Calculated properties

Within DFT-r2SCAN, a gallium dopant on an aluminum site (next to 4 Al and 12 Fe) in trigonal Al3Fe8Sc (space group P3m1, #156) (site fraction 1/9) is found to have an a-axis lattice constant of 4.865 Å, a c of 7.849 Å, a ⟨d⟩ from the doped site to its 16 NNs of 2.863 Å and a change in average atomic volume of 0.187 %. Within DFT-r2SCAN, hexagonal Al3Cu3Ni2 (space group P-62m, #189) is found to have an a-axis lattice constant of 6.493 Å, a c of 2.697 Å, a ρ_calc of 6.558 g/cm³, a mean NN distance of 2.455 Å and a separation of the closest pair of atoms of 2.398 Å. Within DFT-PBEsol, an indium dopant on a manganese site (site 2 of 2) in triclinic MnSb2Te4 (space group P-1, #2) (site fraction 1/4) (remark: not the ground state) is found to have an a-axis lattice constant of 4.240 Å, a b of 7.251 Å, a c of 14.40 Å, a ⟨d⟩ from the doped site to its 6 NNs of 3.019 Å and a change in average atomic volume of 1.309 %. Mo4MnB2Si (space group Fmmm) was studied in DFT-PBEsol (remark: not the ground state), where its a-axis lattice constant equals 8.300 Å, its b equals 8.303 Å and its c equals 11.01 Å. Within DFT-r2SCAN, trigonal HfNbTa (space group P3m1, #156) is found to have an a-axis lattice constant of 4.737 Å and a c of 2.972 Å. A manganese dopant on a chromium site (next to 8 Au and 4 Cr) in orthorhombic Au5Cr3 (space group Cmmm, #65) (site fraction 1/12) was studied in DFT-r2SCAN (remark: not the ground state), where its a-axis lattice constant equals 7.404 Å, its b equals 8.513 Å, its c equals 4.327 Å, its ⟨d⟩ from the doped site to its 12 NNs equals 2.892 Å and its change in average atomic volume equals -0.097 %. monoclinic Ga5P3Se3 (space group Pm, #6) was studied in DFT-r2SCAN, where its a-axis lattice constant equals 3.858 Å, its b equals 11.58 Å and its c equals 5.511 Å. trigonal N2NbTa (space group P321, #150) was studied in DFT-r2SCAN, where its a-axis lattice constant equals 5.211 Å and its c equals 5.821 Å. Nb substituting for Ti in Zr3Ti3Ge2P (space group P-62m) (1 in 9) was studied in DFT-r2SCAN, where its a-axis lattice constant equals 6.989 Å, its c equals 3.744 Å, its ⟨d⟩ from the doped site to its 12 NNs equals 2.912 Å and its change in average atomic volume equals 0.366 %. A palladium dopant on an yttrium site (8-fold site) in hexagonal Si3Y5 (space group P6_3/mcm, #193) (dopant: Pd, 10%) was studied in DFT-r2SCAN, where its a-axis lattice constant equals 8.416 Å, its c equals 6.181 Å, its ⟨d⟩ from the doped site to its 8 NNs equals 2.909 Å and its change in average atomic volume equals -3.757 %. A lithium dopant on a palladium site (site 3 of 3) in orthorhombic Au2CuPd5 (space group Pbam, #55) (site fraction 1/20) was studied in DFT-r2SCAN, where its a-axis lattice constant equals 5.563 Å, its b equals 11.10 Å, its c equals 3.910 Å, its ⟨d⟩ from the doped site to its 12 NNs equals 2.754 Å and its change in average atomic volume equals -0.511 %. Sr substituting for Eu in EuAu5 (space group P6/mmm) (1 in 6) was studied in DFT-PBEsol, where its a-axis lattice constant equals 5.535 Å, its c equals 4.612 Å, its ⟨d⟩ from the doped site to its 18 NNs equals 3.477 Å and its change in average atomic volume equals 0.218 %. Within DFT-r2SCAN, hexagonal Ba3In5 (space group P6_3/mmc, #194) is found to have an a-axis lattice constant of 6.387 Å and a c of 15.45 Å. tetragonal GaNbPd (space group I4mm, #107) was studied in DFT-r2SCAN, where its a-axis lattice constant equals 2.907 Å, its c equals 11.01 Å, its ρ_calc equals 9.607 g/cm³, its mean NN distance equals 2.669 Å and its separation of the closest pair of atoms equals 2.612 Å. orthorhombic GaIrS (space group Pmn2_1, #31) was studied in DFT-r2SCAN, where its a-axis lattice constant equals 2.924 Å, its b equals 5.437 Å and its c equals 6.151 Å. Within DFT-r2SCAN, tetragonal PtTaZn2 (space group P4mm, #99) is found to have an a-axis lattice constant of 2.857 Å, a c of 7.327 Å, a ρ_calc of 14.07 g/cm³, a mean NN distance of 2.683 Å and a separation of the closest pair of atoms of 2.638 Å. monoclinic NbS4W (space group Cm, #8) was studied in r²SCAN+D3(BJ), where its a-axis lattice constant equals 5.624 Å, its b equals 3.247 Å and its c equals 24.40 Å. titanite-type CaGe2O5 (space group C2/c) was studied in DFT-r2SCAN, where its a-axis lattice constant equals 6.558 Å, its b equals 8.787 Å, its c equals 6.887 Å and its conventional unit cell angle β equals 113.2 °. Within DFT-r2SCAN, a lead dopant on a tin site in tetragonal Au4In2SbSn (space group I4/mmm, #139) (site fraction 1/4) is found to have an a-axis lattice constant of 5.679 Å, a c of 11.48 Å, a ⟨d⟩ from the doped site to its 6 NNs of 2.922 Å and a change in average atomic volume of 0.690 %. hexagonal BaBr2 was studied in DFT-r2SCAN, where its a-axis lattice constant equals 8.539 Å, its c equals 4.879 Å, its ρ_calc equals 4.805 g/cm³, its mean NN distance equals 3.321 Å and its separation of the closest pair of atoms equals 3.224 Å. As measured, BaBr2 (orthorhombic, Pnma) has a density of 4.78 g/cm³. Within DFT-r2SCAN, a bismuth dopant on a selenium site in orthorhombic AlCuSeTe (space group I2_12_12_1, #24) (site fraction 1/8) is found to have an a-axis lattice constant of 5.846 Å, a b of 5.871 Å, a c of 11.63 Å, a ⟨d⟩ from the doped site to its 4 NNs of 2.654 Å and a change in average atomic volume of 1.996 %. LaY4Se5 (space group R-3m) was studied in DFT-r2SCAN, where its a-axis lattice constant equals 4.100 Å and its c equals 51.01 Å. Within DFT-r2SCAN, a platinum dopant on a gold site in orthorhombic AuSr4Zn3 (space group Pmm2, #25) (site fraction 1/4) is found to have an a-axis lattice constant of 4.549 Å, a b of 4.590 Å, a c of 11.73 Å, a ⟨d⟩ from the doped site to its 2 NNs of 2.577 Å and a change in average atomic volume of -0.807 %. Within DFT-PBEsol, P substituting for N (4-fold site) in U2N3 (space group P-3m1) (1 in 18) is found to have an a-axis lattice constant of 3.712 Å, a c of 5.662 Å, a ⟨d⟩ from the doped site to its 4 NNs of 2.484 Å and a change in average atomic volume of 2.800 %.